DD-PBE0 on HSE06 geometries gives Ir substituting for Al (IrAl) in alpha-Al₂O₃ in R-3c, No. 167 (charge +2, spin 1, about C1 symmetry, nucleus: Ir with 6 O at 1.87 to 1.98 Å, part of the defect and with the most spin) (remark: transition-metal guests' couplings missed their lab check; the orbital term is left out, and may be large; the isotropic part lacks core polarization) an anisotropic ¹⁹³Ir hyperfine constant b (A∥ = a + 2b) of 11.3 MHz.
r2SCAN on HSE06 geometries predicts that Ir substituting for Si (IrSi) in zinc-blende SiGe (an ordered alloy, charge 0, spin 1/2, about C3v symmetry, nucleus: Ir with 4 Ge at 2.38 to 2.39 Å, part of the defect and with the most spin) (remark: transition-metal guests' couplings missed their lab check; the orbital term is left out, and may be large; the isotropic part lacks core polarization; in a test radical the isotropic part was over 25% off the all-electron value) has an anisotropic ¹⁹³Ir hyperfine constant b (A∥ = a + 2b) of 22.4 MHz.